| Formula | Symmetry | Case | Functional | Remark | Direct MPE hole capture cross section at 300 K (initial charge 0) [cm²] | Direct MPE hole capture cross section at 150 K (initial charge 0) [cm²] | Direct MPE hole capture cross section at 450 K (initial charge 0) [cm²] | Nonradiative hole capture coefficient at 300 K, direct multiphonon emission, for a centre initially in charge state 0 [cm³/s] | Ea(σp) near 300 K, q = 0 before capture [eV] |
|---|---|---|---|---|---|---|---|---|---|
| 3C-silicon carbide | F-43m | carbon vacancy (VC), net spin 1 μB at charge +1 and 0 μB at charge 0 | HSE06 + one-dimensional multiphonon theory | such values missed their lab check badly, and real capture can be far faster | 3.9e-19 | 1.6e-19 | 1.2e-18 | 3.5e-12 | 0.06 |